Simulation summary

## bare W(110), reaction [C6H5N]H* + SiH3(NiPr2) → [C6H5N]SiH3* + HNiPr2 (SiH3(NiPr2) = (diisopropylamino)silane) at a full inhibitor layer of aniline (bound by aniline → C6H6N* + ½ H2; 2.7 per nm²), 1.48 nm² cell, gas at 10 Pa
transition-state theory on optB88-vdW//r2SCAN+rVV10 results
remark: not checked against measurements; an unconfirmed saddle; other bonds change too; the true top may be higher; with estimated vibrations
log10 of the rate constant of the reaction from the adsorbed state in s⁻¹ (250 °C): 6.4

## OH-terminated amorphous HfO₂ (6.7 OH nm⁻²), trimethylindium adsorbed on a full inhibitor layer of (dimethylamino)trimethylsilane (bound by SiMe3(NMe2) + H* → SiC3H9* + C2H7N; 2.5 per nm²), less one molecule per cell,, 1.19 nm² supercell, gas pressure 10 Pa
transition-state theory on r2SCAN+rVV10 results
remark: not checked against measurements; one patch of a glass that a learned potential made; with estimated vibrations
log10 of the equilibrium fractional coverage by the intact molecule, ignoring reactions (250 °C): -3.8

## Cl-passivated Si(100)-2×1 with each dimer atom bonded to one Cl, reaction Hf(NEtMe)4 → Hf(NEtMe)3* + NEtMe* (opening one of the surface's Si-Si bonds; Hf(NEtMe)4 = tetrakis(ethylmethylamido)hafnium), 1.18 nm² supercell
ωB97M-V//r2SCAN+rVV10 results
remark: not checked against measurements
reaction energy (from the separated reactants to the adsorbed products): 0.97 eV

## Mo(110) + (2×1)-O(3-fold hollow) at θ = 1/2, tetrakis(dimethylamido)hafnium adsorbed on a full inhibitor layer of aniline (bound by aniline → C6H6N* + ½ H2; 3.9 per nm²), less one molecule per cell,, 1.82 nm² supercell
r2SCAN+rVV10 results
shortest distance from the molecule's H to an inhibitor's H: 2.03 Å
height of the precursor's Hf above the undisturbed layer's top heavy atom: 1.9 Å
net Bader charge of the adsorbed molecule: 0.01 e

## Co (0001), bare, reaction MoCl5 → MoCl5* (between the inhibitors) at a full inhibitor layer of ethanol (bound by EtOH → C2H5O* + ½ H2; 5.4 per nm²), 1.47 nm² supercell, gas pressure 10 Pa
transition-state theory on rev-vdW-DF2//r2SCAN+rVV10 results
remark: not checked against measurements; from a constrained structure, not a true saddle; the inhibitors move aside, over an unknown barrier; the top may be a constrained point on the way into the layer; with estimated vibrations
log10 of the reverse rate constant in s⁻¹ (400 °C): 11.1

## Rh (111), bare, HfCl4 adsorbed on a full inhibitor layer of aniline (bound by aniline → C6H6N* + ½ H2; 3.0 per nm²), 0.99 nm² supercell
r2SCAN+rVV10 results
remark: r2SCAN+rVV10's magnetism here may be an artefact
shortest distance from the molecule's Hf to an inhibitor's N: 2.31 Å
height of the precursor's Hf above the undisturbed layer's top heavy atom: 0.0 Å
net Bader charge of the adsorbed molecule: -0.11 e

## Si₀.₅Ge₀.₅(100)(2×1) at 1 ML H coverage (one H on each dimer atom), reaction Ge-H* + HfCp(NMe2)3 → Ge-Hf(C5H5)(NMe2)2* + HNMe2 (HfCp(NMe2)3 = (cyclopentadienyl)tris(dimethylamido)hafnium), 1.22 nm² supercell
HSE06-D3(BJ)//r2SCAN+rVV10 results
remark: not checked against measurements; one random arrangement of the alloy
reaction energy (from the separated reactants to the adsorbed products): -1.21 eV
reaction energy (from the separated reactants to the separated products): -0.80 eV
desorption energy of the gaseous product: 0.41 eV

## pristine C54-TiSi₂(001), reaction C5H7O2* + H2O → Hacac + OH* at a full inhibitor layer of acetylacetone (enol) (bound by Hacac → C5H7O2* + H*; 2.6 per nm²), 1.57 nm² supercell, gas pressure 10 Pa
transition-state theory on r2SCAN+rVV10 results
remark: this method missed its lab check on layers' densities and losses; a structure isn't fully relaxed; the slab has a lower form
log10 of the reverse rate constant in s⁻¹ (250 °C): 9.8
Arrhenius activation energy of desorption of the gaseous product (250 °C): 1.52 eV
log10 of the prefactor of desorption of the gaseous product in s⁻¹ (250 °C): 18.1
log10 of the rate constant of desorption of the gaseous product in s⁻¹ (250 °C): 3.4

## clean TiN(100) surface, Mo(CO)6 adsorbed on a full inhibitor layer of hexafluoroacetylacetone (enol) (bound by Hhfac → C5HO2F6* + ½ H2; 2.8 per nm²), less one molecule per cell,, 1.78 nm² supercell
r2SCAN+rVV10 results
remark: not checked against measurements; its electronic state is in doubt
molecular adsorption energy (negative if bound): -0.80 eV

## Cu (111), bare, reaction Co(CO)3(NO) → Co(CO)3* + NO* at a full inhibitor layer of butanethiol (bound by BuSH → C4H9S* + ½ H2; 6.1 per nm²), less one molecule per cell,, 1.48 nm² supercell, gas pressure 10 Pa
transition-state theory on optB88-vdW//r2SCAN+rVV10 results
remark: not checked against measurements; a higher saddle may lie on the way; no saddle was found; the product can fall back, so it assumes a further step that takes 1 s; the products lie above the transition state; with estimated vibrations
log10 of the net rate per site in s⁻¹, ignoring competing reactions (150 °C): -27.9
log10 of the net rate per site in s⁻¹, ignoring competing reactions (250 °C): -25.0
log10 of the net rate per site in s⁻¹, ignoring competing reactions (350 °C): -23.1

## hydroxylated m-ZrO₂(1̄11) at a bridging OH density of 4.5 per nm², functionalised by O-H* + MoOF₄ → O-MoOF₃* + HF, reaction MoOF3* + H2 → MoHF3(OH)*, 1.33 nm² supercell
rev-vdW-DF2//r2SCAN+rVV10 results
remark: not checked against measurements
transition-state energy (relative to the separated reactants): 1.36 eV
reaction energy (from the separated reactants to the adsorbed products): 0.27 eV

## amorphous Al2O3 with 7.2 OH per nm², reaction O-[C6H12BO2]* + MoO2Cl2 → O-MoO2Cl* + [C6H12BO2]Cl at a full inhibitor layer of pinacolborane (bound by HBpin + H* → BC6H12O2* + H2; 2.7 per nm²), 1.11 nm² cell
ωB97M-V//r2SCAN+rVV10 results
remark: not checked against measurements; an unconfirmed saddle; one patch of a glass that a learned potential made; the slab has a lower form
transition-state energy (relative to the separated reactants): 0.14 eV
activation barrier (from the adsorbed state): 0.81 eV